Simulation summary

We ran DFT-r2SCAN on Al5Cu4Au in Cm, monoclinic and found that its E_f is -0.2 eV atom⁻¹.